Computed values

Cu3SSe3Ta (R3m) | r²SCAN (remark: without LO-TO splitting) | highest optical phonon frequency at Γ: 404 1/cm